DFT results

[HSE06 with spin-orbit coupling] trigonal K₂SnBr₆ (potassium hexabromostannate) in #162: offset of the lowest direct bandgap above the fundamental bandgap (HSE06 hybrid functional with spin–orbit interaction) = 0.00 eV, SOC-induced band gap narrowing (HSE06) = 0.06 eV
[HSE06 with spin-orbit coupling] OsAsTe in P21/c: offset of the lowest direct bandgap above the fundamental bandgap (HSE06 hybrid functional with spin–orbit interaction) = 0.21 eV, SOC-induced band gap narrowing (HSE06) = 0.14 eV
[HSE06 with spin-orbit coupling] monoclinic TlBaO₂Br in #12: offset of the lowest direct bandgap above the fundamental bandgap (HSE06 hybrid functional with spin–orbit interaction) = 0.35 eV, SOC-induced band gap narrowing (HSE06) = 0.00 eV
[HSE06 with spin-orbit coupling] monoclinic Cu₂SiTe₃ in #9: offset of the lowest direct bandgap above the fundamental bandgap (HSE06 hybrid functional with spin–orbit interaction) = 0.09 eV, SOC-induced band gap narrowing (HSE06) = 0.20 eV